Computed values

r²SCAN molecular dynamics run on bare monoclinic HfO2(-111), recoil ejection of O from the surface, kick 50° from the outward normal at a random open azimuth to the O atom, which has 2 O-Hf bonds to the surface and is outermost, 1.31 nm² cell at 0 K (remark: not checked against measurements) finished: outward kinetic energy of the emitted oxygen atom far from the surface, estimated for a recoil of 16.11 eV = 0.01 eV, outward kinetic energy of the emitted oxygen atom far from the surface, estimated for a recoil of 17 eV = 0.35 eV, outward kinetic energy of the emitted oxygen atom far from the surface, estimated for a recoil of 18.68 eV = 0.94 eV, outward kinetic energy of the emitted oxygen atom far from the surface, estimated for a recoil of 21.92 eV = 2.38 eV